{"compound": "Ni6CuAl5", "space_group": "C2/m", "system": "substitutional Fe on the Ni site (Fe_Ni) (next to 7 Al, 1 Cu and 6 Ni), 1 in 12", "method": "PBEsol", "energy of substitution [eV]": 0.71}
{"compound": "Ni3Cu3Al2", "space_group": "R3m", "system": "neutral Al-on-Cu antisite (Al_Cu) (next to 4 Al, 1 Cu and 3 Ni), 32-atom cell", "method": "r²SCAN+rVV10", "density of states N(E) averaged over approximately E_F ± 0.4 eV [states/eV per atom]": 0.478}
{"compound": "Ag4MoWO8", "space_group": "F-43m", "method": "MS2", "remark": "doubtful: it includes the strain energy of another functional's geometry", "mixing enthalpy with respect to Fd-3m Ag2MoO4 and Fd-3m Ag2WO4 [meV/atom]": -0.179}
{"compound": "TaPt2Se6", "space_group": "P-3m1", "system": "Bi substituting for Ta, 1 in 4", "method": "LDA", "remark": "doubtful: it includes the strain energy of another functional's geometry", "energy of substitution [eV]": 1.52}
{"compound": "Na4AgI5", "space_group": "R-3m", "method": "r2SCAN", "electron effective mass m* [m_e]": 0.32}
{"compound": "Hf2Pt4Se8Te3S", "space_group": "P1", "method": "rev-vdW-DF2", "V/N [Å3/atom]": 23.8}
{"compound": "MgCd2S2Se", "space_group": "Cm", "system": "neutral Mg interstitial (Mg_i), 36-atom cell, from the pure elements", "method": "LDA", "remark": "doubtful: it includes the strain energy of another functional's geometry", "ΔE_f [eV]": 0.99}
{"compound": "B2 TiRu", "space_group": "Pm-3m", "system": "Sn substituting for Ti, 1 in 16", "method": "MACE-MPA-0 (machine-learned potential)", "energy of substitution [eV]": 0.94}